{"formula": "wurtzite zinc oxide", "sg": "P6_3mc", "case": "Cu-Ga pair (Cu_Zn–Ga_Zn), charge 0, atom: Ga with 4 O at 1.83 to 1.89 Å, part of the defect", "xc": "HSE06 ΔSCF on r2SCAN geometries", "remark": "such values missed their lab check, which had only other elements", "ΔEB(Ga 2p) relative to Ga_Zn (q = +1) [eV]": -0.63}
{"formula": "4H-silicon carbide", "case": "W-for-C substitution, 4H, hexagonal C site, q=+3, 1 unpaired e⁻, W displaced into a vacancy–interstitial pair-like geometry", "xc": "r2SCAN + T-matrix", "remark": "not checked against measurements; the defect's scattering is probably a little low; a charged defect's resonance can depend on the cell's size; leaves out scattering by the defect's spin or reorientation", "first (lowest) phonon-scattering resonance frequency, from phase shifts, whether sharp or broad [THz]": 2.6}
{"formula": "bare Ir(111) facet", "case": "reaction Ti(NMe2)4 → Ti(NMe2)3* + NMe2* (dissociative adsorption), surface cell area 1.02 nm²", "xc": "transition-state theory on rev-vdW-DF2//r2SCAN+rVV10", "remark": "r2SCAN+rVV10 missed its lab check on barriers; crowded by its periodic images; the saddle may be that of another motion", "common logarithm of the rate constant in s⁻¹ for the adsorbed reactant to cross the barrier at 100 °C": 5.8, "common logarithm of the rate constant in s⁻¹ for the adsorbed reactant to cross the barrier at 200 °C": 7.5, "common logarithm of the rate constant in s⁻¹ for the adsorbed reactant to cross the barrier at 300 °C": 8.6, "common logarithm of the rate constant in s⁻¹ for the adsorbed reactant to cross the barrier at 400 °C": 9.4}
{"formula": "amorphous indium gallium oxide with an atomic In:Ga ratio of 2:1", "case": "In atom (bonded to 5 O; to 6 O without the defect; 2.65 Å from the defect) at an O vacancy (charge +2; the missing O was bonded to 4 In; nearest metals In at 2.2 Å, In at 2.4 Å, In at 2.6 Å, In at 2.7 Å and In at 3.5 Å)", "xc": "LAK on r2SCAN geometries", "remark": "such values missed their lab check, which had only other elements; a learned potential made the glass", "quadrupole coupling constant C_Q of ¹¹⁵In [MHz]": -208}